| Crystal | System | Theory | Remark | new Si-F bond length in the product, shorter of two [Å] | Newly formed Si-F bond distance in the relaxed product, longer of two [Å] |
|---|---|---|---|---|---|
| Si(110), with one F on each top Si atom | etch step (*Si)(*SiF)SiF2 + F2(g) → (*Si)SiF3 + *SiF2 (F2 breaking the Si-Si chain bond; once the site has reacted with 1 F2), 1.25 nm² cell | r2SCAN+rVV10 | a ligand bridges two atoms, which the equation doesn't show; the molecule's second half may instead land elsewhere or escape | 1.59 | 1.69 |